First-principles data

crystal & space group & functional & bulk modulus B [GPa] \\
\hline
Ta6AlSb & Pm-3 & DFT-r2SCAN & 193 \\